Computed values

- magnesium aluminum nitride (Mg3Al2N4) (C2/c, no. 15), +1.5% uniaxial strain parallel to [001]: PET-MAD-S 1.6 (machine-learned potential) E(ε) − E(0) 1.068 meV/atom, tension-positive uniaxial stress 2.141 GPa